## Ag2MnSnS4 (I-4), Bi substituting for Sn, 1 in 4
PBEsol+DMFT results
largest screened d-shell local moment in the paramagnetic phase: 4.735 μB
maximum short-time (τ = 0) d-shell moment: 4.764 μB

## MgPt$_2$In (100) (I4/mmm), 6.2 Å film
r²SCAN results
E$_{surf}$: 1.29 J m⁻²

## TiMoReS$_6$ (Cm), 2D form, 1 layer
PET-MAD-S 1.6 (machine-learned potential) results
remark: doubtful: it includes the strain energy of another functional's geometry
enthalpy of formation: -0.98 eV atom⁻¹

## CdHgSeTe (P-4m2), I substituting for Te (next to 4 Hg), 1 in 8
PET-OMat-S (machine-learned potential) results
substitution energy: -0.22 eV

## SnGe$_2$C$_2$Si$_7$ (Cm)
r²SCAN results
remark: doubtful: it includes the strain energy of another functional's geometry
enthalpy of formation: 0.27 eV atom⁻¹

## Cs2RuCl2Br4 (#139), neutral chlorine vacancy, 36-atom supercell
r²SCAN+rVV10 results
net spin magnetic moment per cell: 7 μB
maximum atom-resolved spin moment: 1.385 μB

## Fe6GaGe (Amm2)
MS-B86bl results
electronic density of states near the Fermi level (within about 0.4 eV): 0.602 states/eV per atom
spin polarisation in the vicinity of the Fermi level: -17.78 %
maximum atom-resolved spin moment: 2.285 μB

## YScAuAg (F$\bar{4}$3m)
PET-MAD-S 1.6 (machine-learned potential) results
G$_{Hill}$: 26.14 GPa
Hill Young's modulus E$_H$: 71.01 GPa
C$_{11}$: 118.5 GPa
C$_{12}$: 65.99 GPa
C$_{44}$: 26.07 GPa
Poisson's ratio (Voigt–Reuss–Hill average): 0.358

## CaNi4Si2 (P42/mnm)
HSE06 results
remark: doubtful: it includes the strain energy of another functional's geometry
enthalpy of formation: -0.48 eV atom⁻¹

## Nb2MoCN2 (#156), antimony on the niobium site (next to 3 C and 3 N), 1 out of 8
PBEsol results
substitution energy: 4.99 eV

## Lu$_2$TiO$_5$ (001) (Cmcm), 15.4 Å film
SCAN+rVV10 results
theoretical E$_g$^dir: 3.562 eV

## NiBi$_4$ (100) (P4/nbm), 9.7 Å film
HSE06 results
remark: doubtful: it includes the strain energy of another functional's geometry
E$_{surf}$: 0.34 J m⁻²

## L12 NbRu$_3$, substitutional Cd on the Ru site (CdRu), 1 in 24
HSE06 results
remark: doubtful
substitution energy: 0.74 eV

## RhSbS (P2$_1$3), substitutional Cl on the S site (ClS), 25% Cl
HSE06 results
theoretical largest gap near E$_F$: 0.907 eV
theoretical highest occupied to lowest unoccupied eigenvalue gap: 0.000 eV

## CoIn$_8$ (P31m), substitutional Pb on the In site (PbIn) (next to 9 In), 1 in 24
r²SCAN results
substitution energy: 0.12 eV

## TaW$_2$S$_4$Se$_2$, 2D form
r²SCAN results
electronic density of states near the Fermi level (within about 0.4 eV): 0.309 states/eV per atom

## VMnAl2 (F-43m), (110) surface, 4.1 Å film
LDA results
remark: doubtful: it includes the strain energy of another functional's geometry
E$_{surf}$: 2.71 J m⁻²

## Ba$_2$SnGeO$_6$ (P2$_1$)
r²SCAN results
theoretical VBM–CBM gap: 3.27 eV

## SrCuO2 (Cmcm), Ru substituting for Cu, 1 in 8
PBEsol results
remark: doubtful
substitution energy: 1.28 eV

## Sc$_2$InS$_4$ (I4$_1$/amd), substitutional O on the S site (OS), 1 in 16
WC results
electronic density of states near the Fermi level (within about 0.4 eV): 0.303 states/eV per atom

## Zr$_2$TiIr$_2$In$_3$ (010) (Amm2), 12.9 Å film
r²SCAN results
theoretical VBM–CBM gap: 0.00 eV

## HfCoPdIn (F$\bar{4}$3m), substitutional Cu on the Pd site (CuPd), 1 in 8
TM results
electronic density of states near the Fermi level (within about 0.4 eV): 0.509 states/eV per atom
net spin magnetic moment per cell: 11.83 μB
maximum atom-resolved spin moment: 1.428 μB

## calcium hafnate (Imma), neutral vacant Hf site (VHf), 30-atom cell, from the pure elements
HSE06 results
remark: doubtful: it includes the strain energy of another functional's geometry
E$_f$: 19.16 eV

## ThOHCl (R$\bar{3}$m), neutral vacant Cl site (VCl), 32-atom cell
r²SCAN+D4 results
net spin magnetic moment per cell: 1 μB
maximum atom-resolved spin moment: 0.054 μB

## SrAgSi (P6$_3$/mmc), substitutional As on the Si site (AsSi), 1 in 8
r²SCAN+D3(BJ)-ATM results
electronic density of states near the Fermi level (within about 0.4 eV): 0.643 states/eV per atom

## Na$_2$PdH$_6$ (Fm$\bar{3}$m)
HSE12s results
effective mass of electrons: 0.42 mₑ

## vanadium digermanide (11$\bar{2}$0) (P6$_2$22), 6.3 Å film
HSE06 results
theoretical VBM–CBM gap: 0.00 eV

## NbFeNiGa (I-4m2)
mBEEF results
theoretical VBM–CBM gap: 0.00 eV

## MgHOF (Pnma), substitutional Se on the O site (SeO), 1 in 8
HSE06 results
remark: doubtful: it includes the strain energy of another functional's geometry
substitution energy: 5.03 eV

## HfTiN (P3m1), neutral Ti interstitial (Ti$_{i}$), 27-atom cell, from the pure elements
HSE06 results
remark: doubtful: it includes the strain energy of another functional's geometry
E$_f$: 3.92 eV

## PtPd$_8$Zn$_2$ (100) (C2/m), 20.1 Å film
LDA results
electronic density of states near the Fermi level (within about 0.2 eV): 1.177 states/eV per atom

## Ag$_2$TlAsS$_4$ (010) (I222), 10.2 Å film
HISS results
remark: doubtful: it includes the strain energy of another functional's geometry
E$_{surf}$: 0.15 J m⁻²